According to r²SCAN, tetragonal BaBr2F8 in I-4 has a 16 component of the elastic stiffness tensor in Voigt notation of -6.5 GPa.

According to r²SCAN, monoclinic Ga3Pt2Ca2Ge in Cm has a Re(ε) at 633 nm of -2.2 and an imaginary dielectric function ε_2(633 nm) of 16.

According to r2SCAN+rVV10, PdSe4S2Br2 in P-1 has a formation enthalpy of -0.14 eV atom⁻¹.

According to HSE, monoclinic Sn2Ni5Li5O12 in C2 has a computed E_gap of 1.96 eV.

At the r2SCAN+rVV10 shifted to the HSE06 gap level, RaLa2Br8 in C2/m shows a n_∞ of 1.99, an ε_inf of 3.95, a refractive index at a wavelength of 589 nm of 2.04, a static electronic birefringence of 0.056, a birefringence value (Δn) at λ = 589 nm of 0.061 and an Abbe no. of 27.

At the r²SCAN level, triclinic Al3Ca8 in P-1 shows an ω_p of 1.72 eV, an RMS Fermi velocity of 3.24 ×10⁵ m/s, a product of resistivity and mean free path of 57.1 ×10⁻¹⁶ Ω m², a lowest Drude plasma frequency of 1.65 eV, a ħω_p (max) of 1.78 eV and a product of resistivity and electron mean free path along the most favourable axis of 51.7 ×10⁻¹⁶ Ω m².

According to r²SCAN, tetragonal ThLiAsO in P4/nmm has an energy separation ΔE to the next valence band of 0.00 eV.

At the r2SCAN+U+rVV10 level, monoclinic MnOHBr in C2/m shows an effective mass of electrons in the layer plane of 0.34 m0, an electron effective mass for density of states calculations of 0.33 m0, a CB effective density of states at 300 K of 4.7e+18 cm^-3, an energy separation to the next conduction band of the same spin of 0.93 eV, a hole effective mass m_h* of 6.6 m0 and a hole mass m_h along the layers of 6.8 m0.

According to r²SCAN, orthorhombic Ta4SiC2 in Cmcm has a Ta 5d electron count per atom (filled states) of 4.0, a barycentre of the filled part of the Ta 5d band referenced to the Fermi energy of -3.76 eV, a Si 3p electron count per atom (filled states) of 2.9, a barycentre of the filled part of the Si 3p band referenced to the Fermi energy of -4.37 eV, a C 2p electron count per atom (filled states) of 3.3 and a barycentre of the filled part of the C 2p band referenced to the Fermi energy of -5.05 eV.

At the r²SCAN level, trigonal PtAgLiCl6 in P-31c shows an effective mass of electrons of 2.20 m0.

At the r²SCAN level, tetragonal GaPt2ScLa in I-4m2 shows a volume of 21.0 Å³ per atom.

According to r2SCAN+rVV10 shifted to the HSE06 gap, Al2SiTe6 in C2/c has a n_∞ of 2.79, an ε_inf of 7.81, a refractive index at a wavelength of 589 nm of 3.42, a static electronic birefringence of 0.508, a birefringence value (Δn) at λ = 589 nm of 1.047 and a direct absorption edge (α = 1 μm⁻¹) of 2.05 eV.

According to r²SCAN, rhombohedral AgPt2Si4 in R-3m has a N(E_F) of 0.28 per eV per atom.

At the r²SCAN level, CaRuRhAs2 in I-4m2 (remark: metallic, and in good metals electrons carry most of the heat) shows an electronic contribution to the thermal conductivity (WF law, PBEsol, 300 K) of 21 W/(m·K), a bulk/shear modulus ratio of 2.43, a compressional wave velocity of 4.15 km/s, a S-wave velocity V_S of 2.14 km/s, a Debye velocity of 2.40 km/s, a Debye temperature of 270 K and a minimum lattice thermal conductivity of 0.67 W/(m·K).

At the r²SCAN level, orthorhombic NiTbC2 in Amm2 shows a Bader partial charge averaged over Tb sites of 1.77 e, a Bader partial charge averaged over Ni sites of 0.11 e and a Bader partial charge averaged over C sites of -0.94 e.

At the r2SCAN+rVV10 level, orthorhombic ScMgBa2Se5 in Cmc21 shows a formation enthalpy of -1.87 eV atom⁻¹.